crystal; symmetry; system; functional; remark; result
La4YLiS8 (lanthanum yttrium lithium sulfide); I-4, No. 82; -; HSE; -; ΔH_f -2.3 eV atom⁻¹
B2AsSb; R3m; -1.5% uniaxial strain along [1-100]; GGA-PBEsol; -; V/N 16 A^3/atom
RuAl4; P-6m2; -; MS1; -; V/N 16 A^3/atom
LaAu4In; F-43m; -; MACE-MPA-0 (machine-learned potential); -; "longitudinal sound velocity v_l (polycrystalline) 2.761 km/s; v_t (polycrystal) 1.017 km/s; θ_D from elastic constants 123.3 K"
Hf2GeAs3; P-4m2; -; HSE; doubtful: it includes the strain energy of another functional's geometry; ΔH_f -0.8 eV atom⁻¹
Hf3NbCN3; Pmm2; -; GGA-PBEsol; -; "polycrystalline shear modulus in the Voigt-Reuss-Hill approximation 177.6 GPa; VRH-averaged elastic modulus E 440.5 GPa; ν_VRH 0.241; longitudinal sound velocity v_l (polycrystalline) 6.461 km/s; v_t (polycrystal) 3.776 km/s; θ_D from elastic constants 554.4 K"
Ru3Zn; P4/mmm; on the lattice of Co3Zn; GGA-PBEsol; without LO-TO splitting; highest Γ-point phonon frequency 381 cm^-1
AlSbO4; P3_121, No. 152; -; r²SCAN; -; V/N 15 A^3/atom
Au2Cu2Sn; I4mm; -; r2SCAN-L; -; density of states N(E) averaged over approximately E_F ± 0.2 eV 0.252 states/eV per atom
intermetallic Fe2Ni3Au; P4/mmm, No. 123; -; GGA-PBEsol; -; V/N 12 A^3/atom
intermetallic Nb6MoRh; Cmmm, No. 65; -; LDA (VWN); -; density of states N(E) averaged over approximately E_F ± 0.2 eV 0.629 states/eV per atom
intermetallic Ag2AuIn; P4/mmm, No. 123; -; r²SCAN; without LO-TO splitting; highest Γ-point phonon frequency 144 cm^-1
VB2 (vanadium boride); P6_3/mmc, No. 194; -; SevenNet-l3i5 (machine-learned potential); -; lowest zone-centre optic mode frequency (negative when imaginary) 111.3 cm^-1
LuMoO4Br; P-1, No. 2; uniaxial [001] strain of +0.8%; HSE; -; lowest zone-centre optic mode frequency (negative when imaginary) 52.03 cm^-1
MgHfGeO5; Cmc2_1, No. 36; -; r²SCAN; -; average distance d_avg from Hf to the 6 nearest atoms 2.079 angstrom
YSc2GaN4 (yttrium scandium gallium nitride); Pmm2, No. 25; at the lattice parameters of YIn2GaN4; DD-PBE0; -; theoretical electronic band gap 3.6 eV